Simulation summary

| Formula | Symmetry | Case | Theory | Remark | Result |
|---|---|---|---|---|---|
| Ag2Cu4Al | R3m | (11-20) surface, 6.8 Å thick | r²SCAN | - | mean nearest-neighbour distance 2.495 angstrom; distance between the top and bottom atomic planes of the slab 5.837 angstrom; shortest interatomic distance d_min 2.371 angstrom |
| MgHf2Pd9 | P4/mmm | neutral Pd vacancy (V_Pd) (site 3 of 4), relative to the pure elements, supercell of 24 atoms | r²SCAN | - | ΔE_f 2.07 eV |
| Lu4Rh7Ge6 | Im-3m | neutral native Lu interstitial (Lu_i), 34-site supercell | MS1 | - | average DOS within approximately ±0.4 eV of the Fermi level 0.342 states/eV per atom |
| Ni2Cu | C2/c | (001) surface, 6.1 Å thick | r2SCAN+rVV10 | - | electron work function 4.96 eV |
| HfNbSeSTe2 | P1 | - | HSE06+D3(BJ) | doubtful: the average over energy may be far from the value at the Fermi level itself, and can even change the other way | average DOS within approximately ±0.4 eV of the Fermi level 0.393 states/eV per atom |
| CdHg4SSe4 | Imm2 | (010) surface, 4.3 Å thick | LDA | doubtful: it includes the strain energy of another functional's geometry | E_surf 0.38 J m-2 |
| Mg2ZnSb2 | P3m1 | Cd substituting for Zn, 1 in 9 | GGA-PBEsol | - | ΔE_sub -0.11 eV |
| BaPtBiO6 | P312 | - | vdW-DF3-opt1 | - | average DOS within approximately ±0.4 eV of the Fermi level 0.618 states/eV per atom |
| KAgRuF6 | P312 | neutral native K interstitial (K_i), relative to the pure elements, supercell of 27 atoms | GGA-PBEsol | - | ΔE_f -2.69 eV |
| Ba5V5O14 | P-3m1 | Hf substituting for V (site 2 of 3), 1 in 5 | GGA-PBEsol | - | average DOS within approximately ±0.4 eV of the Fermi level 0.346 states/eV per atom; spin polarization near the Fermi level 73.24 %; total magnetization of the cell 4 μB; highest spin moment of any atom 1.153 μB |
| CaInB2O6 | R-3 | - | HISS | - | average DOS within approximately ±0.4 eV of the Fermi level 0.330 states/eV per atom |
| Pt2Ag3 | R-3m | (10-11) surface, 4.8 Å thick | GGA-PBEsol | - | average DOS within approximately ±0.2 eV of the Fermi level 0.533 states/eV per atom |